Calculated properties

## CaSrN [P3m1, No. 156]
optB86b-vdW results
net spin moment: 0.0 μB/atom

## Y2Pb2Sn [P4/mmm]
r2SCAN results
calculated VBM–CBM gap: 0.0 eV

## Be3VZr3Si3 [Amm2, No. 38]
r2SCAN results
calculated VBM–CBM gap: 0.0 eV

## MgAgF5 [C2/c, No. 15]
r2SCAN results
calculated Kane energy parameter of the lowest vertical band-to-band transition: 0.00 eV